DFT results

Within r²SCANh, HoCuO2 (P21/c) (remark: 4f moments left out) is found to have a magnetic moment of 0.0 μ_B/atom.
Ti4P3 (I-43d) was studied in r²SCAN, where its magnetic moment equals 0.0 μ_B/atom.